DFT results

1. ordered AlAs0.5Sb0.5(11-20) (P3m1), 4.2 Å thick: DFT (PBEsol) surface energy σ 0.54 J m⁻²
2. Hf2Nb2Zn(110) (I4/mmm), 7.0 Å thick: vdW-DF2 (remark: doubtful: it includes the strain energy of another functional's geometry) surface energy σ 1.70 J m⁻²
3. LaFe2Si(11-20) (R3m), 5.9 Å thick: r2SCAN+SOC (remark: doubtful: it includes the strain energy of another functional's geometry) surface energy σ 1.48 J m⁻²
4. Co4ZnGa3 (P4/mmm), (110) surface, 10.0 Å film: HSE06 hybrid DFT (remark: doubtful: it includes the strain energy of another functional's geometry) surface energy σ 2.02 J m⁻²